Relaxed structures from a DFT study of interstitial H near the interface of HfO2 on In-terminated InAs(001)

They can include metastable forms and reference structures, such as a clean host or a free molecule. Learned potentials proposed many of the starting structures, and made any amorphous part.

A periodic cell (As40H3Hf42In48O95, net moment 1 μB), relaxed in r2SCAN:
228
Lattice="12.2171 0 0 0 12.2171 0 -0.5656 0.4822 28.2393" pbc="T T T"
O 0.914 0.736 0.048
In 5.897 3.255 0.228
In 12.072 2.752 0.269
In 8.61 6.874 0.416
In 9.286 11.899 0.452
In 2.858 0.071 0.791
In 2.761 6.514 0.759
As 10.658 7.953 1.605
As 1.214 4.628 1.718
As 7.369 4.892 1.708
As 10.369 1.615 1.835
As 7.35 10.784 1.78
As 4.562 1.665 1.933
As 4.526 8.024 1.858
As 1.281 10.659 2.047
In 11.898 6.219 3.209
In 9.012 9.275 3.248
In 2.89 3.228 3.263
In 8.851 3.284 3.268
In 5.971 0.098 3.446
In 11.983 0.127 3.373
In 5.892 6.329 3.367
In 2.89 9.252 3.518
As 1.345 1.695 4.801
As 10.434 4.723 4.812
As 4.338 4.778 4.838
As 1.263 7.657 4.835
As 7.45 1.714 4.885
As 7.475 7.816 4.851
As 10.426 10.83 4.862
As 4.41 10.836 4.965
In 12.021 3.209 6.326
In 11.995 9.273 6.327
In 8.943 0.144 6.413
In 2.824 0.171 6.386
In 5.862 3.231 6.36
In 2.795 6.223 6.422
In 8.939 6.249 6.375
In 5.945 9.298 6.442
As 4.327 1.719 7.897
As 10.52 1.667 7.867
As 1.256 4.731 7.949
As 7.379 4.759 7.892
As 4.352 7.767 7.905
As 10.475 7.77 7.883
As 1.328 10.782 7.859
As 7.454 10.824 7.972
In 8.971 3.221 9.324
In 12.002 12.287 9.372
In 5.84 12.37 9.386
In 2.809 3.225 9.456
In 5.858 6.271 9.461
In 11.989 6.322 9.478
In 8.975 9.234 9.484
In 2.824 9.27 9.456
As 7.432 1.702 10.798
As 1.258 1.638 10.896
As 10.389 4.79 10.92
As 4.387 10.791 10.938
As 4.275 4.815 10.998
As 7.38 7.762 11.033
As 10.59 10.715 10.96
As 1.262 7.839 11.085
In 8.861 12.212 12.205
In 11.899 3.19 12.333
In 5.962 3.288 12.295
In 2.823 12.337 12.367
In 8.847 6.188 12.576
In 2.77 6.333 12.633
In 5.96 9.394 12.592
In -0.105 9.419 12.789
As 4.51 1.634 13.671
As 10.212 1.676 13.694
As 1.254 4.537 13.994
As 7.78 10.688 13.985
As 7.309 4.631 14.145
As 10.521 7.525 14.175
As 4.278 7.967 14.156
As 1.533 11.052 14.273
In 6.076 12.308 15.061
In -0.192 0.64 15.195
In 3.121 3.146 15.219
In 5.573 6.101 15.443
In 8.532 2.667 15.486
In 11.532 5.44 15.486
In 3.273 9.734 15.933
O 3.916 4.902 16.075
In 9.14 8.443 16.132
O 11.088 11.074 16.081
O 10.027 4.127 16.172
O 5.202 10.817 16.238
H 10.153 11.276 16.212
O 6.711 1.652 16.451
O 2.764 1.715 16.637
O -0.079 2.122 16.766
H 8.059 9.554 16.864
O 9.491 1.64 17.191
O 1.541 9.26 17.33
O 8.489 6.755 17.534
O 10.855 8.362 17.547
O 5.659 6.344 17.649
O 11.806 5.362 17.704
Hf 10.715 3.214 17.829
O 4.129 9.071 17.822
Hf -0.231 10.157 17.77
Hf 1.482 1.724 18.035
Hf 3.907 5.3 18.069
Hf 5.686 10.389 18.171
Hf 5.843 1.805 18.255
O 4.725 3.371 18.304
O 0.788 11.964 18.287
O 4.887 12.289 18.502
O 2.299 3.914 18.558
Hf 10.304 6.666 18.572
O 10.098 10.891 18.584
O 7.524 11.425 18.565
O 2.32 6.538 18.7
Hf 9.076 0.521 18.83
Hf 7.1 6.848 18.983
O 6.922 8.899 19.013
O 9.716 4.657 19.124
Hf 2.585 8.684 19.082
O 0.114 3.097 19.221
O 7.556 2.055 19.257
Hf 0.806 5.15 19.438
O 2.59 1.293 19.701
O 10.016 2.178 19.651
O 0.41 9.657 19.676
Hf 8.637 9.983 19.747
O 2.877 10.594 19.77
O 9.037 7.764 19.859
O 7.241 5.115 20.037
O 11.789 6.898 19.963
O 4.374 5.12 20.058
Hf 3.499 3.234 20.24
O 4.348 7.916 20.178
O 5.326 10.461 20.248
Hf 8.449 3.531 20.327
O 5.055 1.896 20.425
Hf 1.227 11.547 20.416
Hf 4.239 12.133 20.472
O 11.712 12.545 20.562
O 9.01 11.863 20.754
O 2.15 4.917 20.996
Hf 11.535 2.399 21.116
O 1.842 7.893 21.099
O 10.218 9.549 21.236
Hf -0.05 8.464 21.299
O -0.294 4.567 21.378
Hf 3.462 6.528 21.412
O 6.882 7.319 21.452
Hf 5.612 8.919 21.501
O 7.673 9.78 21.702
O 1.222 2.536 21.84
O 2.648 12.185 21.842
O 5.811 12.358 21.903
O 6.968 3.317 22
O 9.719 3.259 21.986
O 8.877 5.862 22.027
Hf 8.876 7.968 22.016
Hf 10.573 11.529 22.1
O 0.402 10.47 22.164
O 3.738 2.936 22.277
Hf 6.899 5.33 22.339
O 4.995 5.639 22.51
Hf 5.511 1.974 22.597
O 10.861 7.459 22.635
O 11.181 1.181 22.711
Hf 10.558 5.109 22.81
O 4.216 8.083 22.769
Hf 1.412 4.488 22.888
Hf 2.322 1.475 23.24
O 5.586 10.121 23.234
Hf 7.153 11.424 23.174
O 2.726 5.906 23.313
O 9.036 12.273 23.416
O 0.081 5.658 23.832
Hf 9.841 1.957 23.999
O 8.603 8.07 23.969
O 10.842 10.633 24.045
O 4.098 1.071 24.083
O 6.704 1.081 24.082
O 11.105 3.524 24.119
O 1.007 0.436 24.341
O 1.887 3.187 24.317
O 6.855 5.365 24.336
Hf 4.524 6.162 24.431
Hf 0.726 10.605 24.394
Hf 4.265 9.275 24.56
O 9.827 5.753 24.668
O 0.386 8.592 24.68
O 2.746 10.601 24.716
Hf 10.594 7.839 24.805
O 8.382 3.045 24.869
O 7.759 10.547 24.965
O 5.762 7.83 25.056
O 3.194 7.668 25.255
O 4.137 4.551 25.412
O 10.644 0.962 25.534
Hf 11.581 4.821 25.718
Hf 7.474 8.595 25.729
Hf 9.615 11.217 25.666
Hf 7.006 1.843 25.947
Hf 8.261 4.884 25.893
O 9.712 9.143 26.039
Hf 3.916 12.267 26.004
Hf 1.354 7.378 26.098
O 5.053 10.449 26.053
O 1.37 5.347 26.181
O 11.527 6.832 26.25
Hf 0.355 1.014 26.305
Hf 2.542 3.68 26.294
O 0.217 11.115 26.324
O 2.431 1.465 26.45
O 8.224 0.506 26.634
O 0.26 3.131 26.57
O 8.1 6.771 26.603
O 5.285 1.275 26.69
O 10.019 4.355 26.949
O 6.911 3.656 26.961
H 2.89 6.723 27.398
O 1.016 8.457 27.733
O 6.924 8.905 27.659
O 10.081 11.187 27.67
O 3.488 11.501 27.846
O 3.382 4.081 27.984
In -0.42 10.001 28.185
In 5.17 10.106 28.221

A periodic cell (As40H3Hf42In48O95, net moment 1 μB), relaxed in r2SCAN:
228
Lattice="12.2171 0 0 0 12.2171 0 -0.5656 0.4822 28.2393" pbc="T T T"
O 0.916 0.737 0.058
In 5.902 3.254 0.219
In 12.078 2.75 0.27
In 8.624 6.878 0.416
In 9.307 11.904 0.441
In 2.875 0.082 0.776
In 2.778 6.518 0.758
As 10.674 7.962 1.6
As 1.226 4.633 1.714
As 7.376 4.897 1.701
As 10.379 1.617 1.841
As 7.369 10.793 1.773
As 4.577 1.671 1.931
As 4.54 8.029 1.861
As 1.301 10.669 2.041
In 11.916 6.23 3.202
In 9.035 9.291 3.241
In 2.906 3.24 3.255
In 8.862 3.299 3.259
In 5.993 0.107 3.437
In 12.006 0.132 3.367
In 5.911 6.336 3.364
In 2.906 9.265 3.513
As 1.362 1.708 4.796
As 10.447 4.737 4.806
As 4.354 4.788 4.835
As 1.277 7.672 4.832
As 7.5 7.828 4.84
As 7.463 1.732 4.879
As 10.449 10.842 4.864
As 4.429 10.851 4.957
In 12.035 3.223 6.313
In 12.016 9.284 6.331
In 2.85 0.191 6.378
In 8.973 0.178 6.399
In 5.877 3.245 6.36
In 2.814 6.242 6.413
In 8.963 6.271 6.371
In 5.973 9.315 6.421
As 4.344 1.736 7.905
As 10.538 1.697 7.874
As 1.268 4.748 7.931
As 7.398 4.78 7.885
As 4.383 7.788 7.884
As 10.493 7.786 7.896
As 1.354 10.806 7.853
As 7.477 10.857 7.946
In 8.994 3.265 9.33
In 5.877 0.174 9.377
In 2.808 3.246 9.448
In 5.874 6.288 9.449
In 2.877 9.305 9.431
In -0.187 12.312 9.364
In 12.004 6.316 9.479
In 8.997 9.291 9.464
As 7.46 1.73 10.798
As 1.26 1.67 10.906
As 4.429 10.821 10.941
As 4.277 4.838 10.98
As 10.408 4.81 10.959
As 1.329 7.84 11.025
As 7.401 7.806 10.998
As 10.638 10.728 10.96
In 8.975 12.306 12.181
In 5.966 3.32 12.27
In 2.851 12.373 12.348
In 11.902 3.195 12.388
In 2.773 6.34 12.635
In 8.933 6.342 12.569
In 5.943 9.35 12.585
In -0.043 9.35 12.733
As 4.497 1.7 13.673
As 10.231 1.686 13.81
As 7.714 10.834 13.905
As 1.198 4.614 14.021
As 7.282 4.786 14.044
As 10.551 7.7 14.196
As 4.265 7.985 14.169
As 1.576 11.013 14.2
In 6.015 12.388 15.117
In -0.208 0.425 15.236
In 3.052 3.185 15.21
In 8.404 2.849 15.4
In 11.436 5.523 15.502
In 5.555 6.133 15.471
In 9.381 9.549 15.666
In 3.255 9.749 15.954
O 3.891 4.92 16.056
O 11.045 10.909 16.091
O 9.97 4.104 16.194
O 5.207 10.831 16.238
O 6.692 1.758 16.442
H 9.902 1.014 16.533
O 2.63 1.718 16.567
O -0.221 1.994 16.83
H 8.268 9.411 16.99
O 9.408 1.535 17.18
O 1.558 9.292 17.322
O 5.599 6.348 17.636
O 10.903 8.375 17.601
O 11.748 5.317 17.703
O 8.425 6.543 17.652
Hf -0.277 10.134 17.744
O 4.124 9.083 17.825
Hf 10.721 3.281 17.877
Hf 1.427 1.713 18.037
Hf 3.843 5.309 18.056
Hf 5.687 10.378 18.184
Hf 5.854 1.842 18.282
O 4.688 3.372 18.29
O 0.777 11.966 18.316
O 2.268 3.937 18.542
Hf 10.232 6.737 18.496
O 4.918 12.311 18.486
O 7.533 11.397 18.621
O 2.272 6.559 18.692
O 10.113 10.899 18.699
Hf 9.083 0.443 19.023
Hf 7.055 6.791 18.982
O 6.891 8.869 19.01
Hf 2.563 8.7 19.086
O 0.114 3.11 19.232
O 9.738 4.631 19.19
O 7.589 2.054 19.256
Hf 0.769 5.181 19.46
O 10.029 2.17 19.621
O 2.605 1.326 19.67
O 0.45 9.631 19.689
Hf 8.621 9.895 19.741
O 2.876 10.618 19.754
O 9.014 7.769 19.866
O 4.352 5.142 20.033
O 11.754 6.877 19.965
O 7.2 5.072 20.067
Hf 3.483 3.239 20.219
O 4.319 7.926 20.181
O 5.311 10.466 20.242
Hf 8.459 3.541 20.347
O 5.065 1.917 20.412
Hf 1.199 11.516 20.412
Hf 4.226 12.147 20.45
O 11.675 12.524 20.572
O 8.951 11.854 20.874
O 2.14 4.908 20.993
Hf 11.531 2.38 21.13
O 1.827 7.864 21.118
Hf -0.069 8.421 21.276
O 10.205 9.531 21.264
O -0.296 4.556 21.398
Hf 3.456 6.521 21.414
O 6.864 7.296 21.485
Hf 5.604 8.909 21.489
O 7.66 9.744 21.678
O 1.205 2.523 21.845
O 2.634 12.191 21.819
O 5.807 12.359 21.883
O 9.728 3.228 21.998
O 6.971 3.297 22.034
O 8.868 5.827 22.027
Hf 8.864 7.933 22.029
O 0.388 10.466 22.18
Hf 10.588 11.494 22.152
O 3.722 2.917 22.259
Hf 6.883 5.311 22.353
O 4.975 5.599 22.513
Hf 5.503 1.968 22.591
O 10.848 7.43 22.647
O 11.182 1.161 22.729
Hf 10.556 5.098 22.82
O 4.229 8.063 22.773
Hf 1.409 4.479 22.892
Hf 7.164 11.419 23.136
Hf 2.319 1.464 23.233
O 5.59 10.122 23.218
O 2.716 5.901 23.318
O 9.053 12.243 23.493
O 0.081 5.648 23.844
Hf 9.853 1.947 24.023
O 8.599 8.054 23.976
O 4.094 1.065 24.081
O 6.704 1.063 24.067
O 11.11 3.515 24.133
O 10.858 10.61 24.076
O 1.014 0.425 24.349
O 1.891 3.176 24.318
O 6.844 5.36 24.352
Hf 4.519 6.153 24.431
Hf 0.747 10.591 24.403
Hf 4.281 9.266 24.555
O 9.826 5.744 24.679
O 0.388 8.582 24.691
O 2.764 10.597 24.705
Hf 10.595 7.831 24.812
O 8.384 3.037 24.871
O 7.742 10.528 24.945
O 5.762 7.82 25.06
O 3.193 7.669 25.252
O 4.133 4.545 25.416
O 10.655 0.953 25.556
Hf 11.584 4.816 25.728
Hf 7.473 8.588 25.73
Hf 9.591 11.208 25.651
Hf 7.002 1.83 25.933
Hf 8.259 4.876 25.898
O 9.696 9.136 26.04
Hf 3.918 12.256 25.997
Hf 1.358 7.371 26.101
O 5.059 10.44 26.053
O 1.373 5.342 26.19
Hf 0.362 1 26.315
Hf 2.54 3.671 26.297
O 11.527 6.828 26.259
O 0.27 11.106 26.341
O 2.438 1.455 26.467
O 8.217 0.495 26.628
O 0.269 3.125 26.574
O 8.099 6.761 26.611
O 5.284 1.266 26.681
O 6.91 3.64 26.96
O 10.021 4.345 26.958
H 2.908 6.719 27.399
O 1.027 8.451 27.738
O 6.931 8.905 27.663
O 10.095 11.188 27.655
O 3.502 11.495 27.847
O 3.383 4.075 27.986
In -0.403 10.007 28.18
In 5.182 10.108 28.22

A periodic cell (As40H3Hf42In48O95, charge -1), relaxed in r2SCAN:
228
Lattice="12.2171 0 0 0 12.2171 0 -0.5656 0.4822 28.2393" pbc="T T T"
O 0.9 0.732 0.054
In 5.89 3.25 0.221
In 12.06 2.751 0.269
In 8.611 6.879 0.418
In 9.286 11.9 0.448
In 2.858 0.08 0.774
In 2.766 6.51 0.756
As 10.668 7.954 1.595
As 1.215 4.627 1.711
As 7.366 4.892 1.695
As 10.363 1.612 1.835
As 7.354 10.785 1.776
As 4.567 1.661 1.929
As 4.531 8.021 1.851
As 1.29 10.656 2.029
In 2.897 3.232 3.25
In 11.905 6.221 3.202
In 9.027 9.281 3.237
In 8.851 3.292 3.255
In 5.978 0.097 3.44
In 11.987 0.116 3.351
In 5.899 6.327 3.357
In 2.894 9.251 3.504
As 1.342 1.693 4.768
As 10.44 4.724 4.799
As 4.349 4.777 4.827
As 1.273 7.655 4.827
As 7.491 7.815 4.826
As 7.459 1.718 4.871
As 4.415 10.831 4.948
As 10.444 10.826 4.858
In 2.818 0.172 6.349
In 12.033 3.207 6.303
In 12.007 9.262 6.329
In 8.959 0.154 6.396
In 5.877 3.232 6.351
In 2.808 6.221 6.414
In 8.955 6.262 6.36
In 5.963 9.295 6.413
As 1.347 10.783 7.844
As 4.315 1.718 7.853
As 10.533 1.678 7.856
As 1.269 4.718 7.927
As 7.398 4.771 7.872
As 4.38 7.765 7.88
As 10.489 7.76 7.891
As 7.47 10.825 7.936
In 9 3.255 9.315
In 5.817 12.349 9.318
In 2.829 3.225 9.438
In 2.863 9.274 9.43
In 12.014 12.288 9.351
In 5.875 6.267 9.452
In 12.001 6.285 9.478
In 8.99 9.255 9.466
As 7.358 1.751 10.695
As 1.298 1.614 10.88
As 4.435 10.776 10.932
As 4.287 4.813 10.983
As 10.423 4.761 10.973
As 1.313 7.819 11.021
As 7.421 7.751 11.014
As 10.608 10.728 10.953
In 8.844 12.308 12.028
In 5.981 3.321 12.305
In -0.214 3.173 12.36
In 2.863 12.319 12.36
In 2.789 6.334 12.626
In 8.918 6.255 12.614
In 5.955 9.304 12.586
In -0.067 9.335 12.73
As 10.077 1.775 13.625
As 4.493 1.677 13.665
As 7.715 10.853 13.859
As 1.212 4.621 14.033
As 7.34 4.657 14.142
H 10.749 0.531 14.228
As 10.549 7.672 14.181
As 4.302 7.932 14.188
As 1.597 10.951 14.213
In 6.003 12.364 15.115
In 3.059 3.173 15.203
In 11.456 5.541 15.531
In 5.6 6.077 15.499
In 0.07 0.376 15.61
In 8.463 2.704 15.562
In 9.386 9.562 15.608
In 3.287 9.708 15.952
O 3.901 4.888 16.088
O 11.11 10.826 16.058
O 9.997 4.147 16.177
O 5.236 10.808 16.25
O 6.66 1.675 16.491
O 2.627 1.719 16.581
O -0.146 2.112 16.816
H 8.265 9.403 16.919
O 9.423 1.686 17.217
O 1.565 9.257 17.34
O 10.903 8.329 17.604
O 11.756 5.363 17.725
O 5.593 6.332 17.681
O 8.403 6.541 17.687
Hf -0.299 10.061 17.743
O 4.14 9.069 17.837
Hf 10.671 3.253 17.86
Hf 1.456 1.797 18.083
Hf 3.859 5.285 18.081
Hf 5.696 10.378 18.194
O 0.758 12.01 18.232
Hf 5.832 1.816 18.317
O 4.671 3.35 18.326
Hf 10.209 6.715 18.528
O 4.891 12.292 18.518
O 2.257 3.908 18.582
O 10.117 10.895 18.643
O 7.53 11.418 18.574
O 2.288 6.541 18.71
Hf 9.091 0.5 18.834
Hf 7.046 6.813 19.023
O 6.915 8.894 19.014
Hf 2.574 8.691 19.086
O 0.079 3.126 19.246
O 9.724 4.615 19.202
O 7.548 2.038 19.304
Hf 0.745 5.189 19.464
O 2.587 1.286 19.695
O 10.013 2.143 19.679
O 0.449 9.653 19.692
Hf 8.638 9.966 19.743
O 2.887 10.606 19.759
O 9.02 7.79 19.887
O 11.752 6.882 19.995
O 4.344 5.111 20.072
O 7.207 5.079 20.103
O 4.349 7.908 20.193
Hf 3.458 3.24 20.277
O 5.326 10.459 20.266
Hf 8.447 3.513 20.361
Hf 1.211 11.539 20.378
O 5.027 1.904 20.456
Hf 4.228 12.127 20.482
O 11.716 12.551 20.573
O 8.994 11.858 20.782
O 2.122 4.938 21.01
Hf 11.525 2.401 21.129
O 1.837 7.886 21.115
Hf -0.063 8.445 21.284
O 10.22 9.549 21.259
O -0.302 4.559 21.418
Hf 3.45 6.53 21.425
O 6.875 7.315 21.487
Hf 5.609 8.914 21.513
O 7.67 9.773 21.712
O 1.239 2.544 21.818
O 2.628 12.184 21.835
O 5.809 12.357 21.907
O 9.714 3.247 22.022
Hf 8.872 7.966 22.028
O 6.96 3.301 22.056
O 8.868 5.861 22.057
Hf 10.576 11.527 22.101
O 0.398 10.483 22.172
O 3.727 2.953 22.31
Hf 6.891 5.321 22.354
O 4.988 5.641 22.524
Hf 5.497 1.97 22.614
O 11.196 1.18 22.728
O 10.852 7.456 22.658
Hf 10.551 5.115 22.83
O 4.208 8.087 22.782
Hf 1.405 4.492 22.904
Hf 2.307 1.47 23.232
O 5.588 10.124 23.244
Hf 7.162 11.42 23.153
O 2.722 5.904 23.334
O 9.04 12.276 23.438
O 0.077 5.665 23.854
Hf 9.841 1.961 24.002
O 8.601 8.067 23.988
O 4.079 1.063 24.087
O 6.695 1.071 24.09
O 11.106 3.529 24.14
O 10.84 10.63 24.052
O 1.868 3.175 24.326
O 1.012 0.433 24.355
O 6.84 5.362 24.363
Hf 4.525 6.156 24.445
Hf 0.725 10.602 24.376
Hf 4.266 9.273 24.564
O 9.822 5.752 24.692
O 0.386 8.593 24.691
O 2.745 10.597 24.719
Hf 10.592 7.84 24.816
O 8.383 3.043 24.884
O 7.76 10.545 24.959
O 5.761 7.83 25.066
O 3.196 7.667 25.267
O 4.13 4.543 25.423
O 10.642 0.966 25.544
Hf 11.577 4.822 25.736
Hf 7.474 8.6 25.73
Hf 9.611 11.22 25.659
Hf 7.002 1.837 25.946
Hf 8.252 4.884 25.903
O 9.712 9.148 26.05
Hf 3.911 12.263 26.002
Hf 1.353 7.376 26.099
O 5.055 10.452 26.056
O 1.368 5.345 26.191
Hf 0.347 1.004 26.31
Hf 2.532 3.672 26.3
O 11.525 6.835 26.265
O 0.218 11.111 26.323
O 2.427 1.458 26.477
O 8.216 0.501 26.635
O 0.26 3.129 26.58
O 8.096 6.773 26.611
O 5.276 1.277 26.688
O 6.904 3.65 26.967
O 10.017 4.354 26.97
H 2.897 6.715 27.399
O 1.025 8.455 27.735
O 6.928 8.911 27.664
O 10.083 11.193 27.668
O 3.49 11.495 27.848
O 3.369 4.076 27.992
In -0.419 10 28.17
In 5.171 10.107 28.22

A periodic cell (As40H3Hf42In48O95, charge -1), relaxed in r2SCAN:
228
Lattice="12.2171 0 0 0 12.2171 0 -0.5656 0.4822 28.2393" pbc="T T T"
O 0.926 0.726 0.05
In 5.913 3.247 0.218
In 12.084 2.746 0.268
In 8.628 6.874 0.412
In 9.311 11.889 0.447
In 2.876 0.068 0.784
In 2.779 6.509 0.757
As 10.679 7.954 1.594
As 1.226 4.627 1.71
As 7.377 4.897 1.693
As 10.381 1.61 1.83
As 4.543 8.024 1.849
As 7.369 10.784 1.772
As 4.577 1.664 1.925
As 1.298 10.656 2.038
In 8.861 3.29 3.25
In 11.911 6.22 3.202
In 9.033 9.276 3.239
In 2.903 3.23 3.253
In 5.986 0.097 3.435
In 11.998 0.122 3.364
In 5.907 6.33 3.36
In 2.903 9.248 3.509
As 1.354 1.699 4.786
As 10.444 4.723 4.798
As 4.348 4.784 4.825
As 1.272 7.659 4.825
As 7.494 7.817 4.835
As 7.455 1.728 4.863
As 4.421 10.837 4.947
As 10.438 10.834 4.856
In 5.868 3.235 6.349
In 12.034 3.214 6.317
In 12 9.269 6.322
In 2.837 0.177 6.367
In 8.945 0.162 6.389
In 2.803 6.227 6.412
In 8.954 6.252 6.366
In 5.966 9.307 6.42
As 1.334 10.794 7.836
As 4.333 1.723 7.883
As 10.51 1.687 7.851
As 1.27 4.733 7.938
As 7.384 4.766 7.879
As 4.371 7.777 7.877
As 10.477 7.772 7.883
As 7.455 10.851 7.948
In 8.973 3.245 9.331
In 11.991 12.295 9.34
In 5.845 0.166 9.376
In 5.859 6.275 9.447
In 2.85 9.291 9.42
In 2.818 3.224 9.452
In 11.988 6.305 9.472
In 8.965 9.26 9.46
As 7.433 1.709 10.803
As 1.219 1.66 10.867
As 10.38 4.805 10.946
As 10.624 10.691 10.938
As 4.373 10.828 10.939
As 4.308 4.795 10.997
As 1.308 7.835 11.019
As 7.371 7.787 11.014
In 8.973 12.28 12.15
In 6.08 3.378 12.333
In 2.73 12.328 12.341
In 11.857 3.165 12.361
In 2.772 6.324 12.597
In 8.88 6.283 12.595
In 5.841 9.308 12.56
In -0.033 9.371 12.746
As 4.354 1.807 13.533
As 10.173 1.684 13.772
As 7.747 10.677 13.815
As 1.112 4.663 13.979
As 7.373 4.693 14.209
As 10.547 7.674 14.157
As 4.248 7.924 14.191
As 1.515 11.05 14.272
H 7.015 11.693 14.662
In 2.946 3.28 15.149
In 11.828 0.432 15.277
In 11.407 5.548 15.518
In 5.582 6.088 15.491
In 8.434 2.638 15.555
In 4.846 0.645 15.729
In 9.393 9.469 15.667
In 3.219 9.666 15.945
O 3.892 4.894 16.096
O 11.054 10.816 16.067
O 10.031 4.093 16.172
O 5.068 10.907 16.264
O 2.953 1.654 16.573
O 6.496 1.736 16.573
O -0.047 2.049 16.757
H 8.231 9.406 16.948
O 9.447 1.648 17.226
O 1.574 9.248 17.341
O 10.921 8.355 17.596
O 11.796 5.364 17.699
O 5.622 6.333 17.671
O 8.451 6.535 17.669
Hf -0.271 10.103 17.731
Hf 10.738 3.197 17.826
O 4.166 9.056 17.832
Hf 1.538 1.691 17.986
Hf 3.881 5.298 18.094
Hf 5.704 10.385 18.193
O 0.833 11.988 18.276
O 4.693 3.389 18.4
Hf 5.887 1.888 18.465
O 2.285 3.918 18.542
Hf 10.256 6.718 18.512
O 4.932 12.336 18.517
O 7.555 11.414 18.588
O 2.303 6.547 18.711
O 10.15 10.895 18.663
Hf 9.125 0.488 18.866
Hf 7.087 6.804 19
O 6.924 8.89 19.001
Hf 2.6 8.683 19.09
O 0.153 3.054 19.204
O 9.801 4.603 19.174
O 7.626 2.042 19.378
Hf 0.768 5.158 19.428
O 2.62 1.303 19.666
O 10.072 2.141 19.669
O 0.469 9.643 19.684
Hf 8.654 9.954 19.741
O 2.917 10.608 19.756
O 9.042 7.784 19.869
O 11.782 6.871 19.983
O 4.35 5.135 20.091
O 7.242 5.069 20.072
O 4.361 7.92 20.192
O 5.353 10.469 20.239
Hf 3.437 3.251 20.287
Hf 8.533 3.552 20.367
Hf 1.231 11.515 20.395
O 5.026 1.914 20.496
Hf 4.242 12.13 20.486
O 11.731 12.52 20.568
O 9.009 11.845 20.804
O 2.132 4.943 20.998
Hf 11.577 2.378 21.109
O 1.861 7.895 21.115
Hf -0.044 8.431 21.272
O 10.241 9.535 21.26
O -0.278 4.53 21.394
Hf 3.467 6.535 21.428
O 6.896 7.304 21.475
Hf 5.635 8.91 21.498
O 7.69 9.757 21.694
O 1.297 2.538 21.789
O 2.654 12.189 21.829
O 5.829 12.361 21.901
O 9.759 3.229 22.024
O 8.897 5.827 22.021
Hf 8.895 7.946 22.015
O 6.982 3.304 22.06
Hf 10.602 11.513 22.109
O 0.423 10.467 22.173
O 3.748 2.977 22.327
Hf 6.909 5.313 22.352
O 5.01 5.645 22.529
Hf 5.517 1.979 22.623
O 10.872 7.435 22.645
O 11.238 1.171 22.72
Hf 10.585 5.103 22.82
O 4.239 8.089 22.776
Hf 1.435 4.487 22.895
Hf 7.191 11.423 23.139
Hf 2.334 1.473 23.239
O 5.614 10.126 23.226
O 2.741 5.904 23.33
O 9.072 12.274 23.444
O 0.105 5.66 23.838
Hf 9.879 1.957 23.994
O 8.623 8.052 23.971
O 4.104 1.063 24.083
O 6.719 1.062 24.086
O 11.143 3.523 24.136
O 10.868 10.622 24.052
O 1.039 0.425 24.35
O 1.876 3.171 24.322
O 6.871 5.357 24.356
Hf 4.546 6.156 24.445
Hf 0.754 10.594 24.381
Hf 4.297 9.274 24.556
O 9.848 5.742 24.677
O 0.408 8.585 24.683
O 2.773 10.593 24.71
Hf 10.616 7.831 24.805
O 8.416 3.032 24.879
O 7.783 10.537 24.941
O 5.787 7.827 25.058
O 3.221 7.67 25.262
O 4.153 4.536 25.413
O 10.672 0.959 25.54
Hf 11.604 4.816 25.729
Hf 7.503 8.593 25.723
Hf 9.631 11.215 25.652
Hf 7.032 1.83 25.942
Hf 8.28 4.876 25.897
O 9.728 9.139 26.035
Hf 3.937 12.261 26.004
Hf 1.377 7.373 26.095
O 5.08 10.451 26.051
O 1.393 5.343 26.181
Hf 0.376 1.001 26.308
Hf 2.556 3.669 26.297
O 11.548 6.829 26.253
O 0.252 11.106 26.323
O 2.453 1.46 26.462
O 8.241 0.49 26.632
O 0.286 3.126 26.58
O 8.123 6.765 26.603
O 5.304 1.274 26.684
O 6.932 3.644 26.961
O 10.044 4.35 26.961
H 2.913 6.715 27.398
O 1.042 8.452 27.73
O 6.95 8.908 27.653
O 10.105 11.183 27.66
O 3.508 11.494 27.844
O 3.393 4.08 27.986
In -0.396 9.999 28.174
In 5.193 10.101 28.216
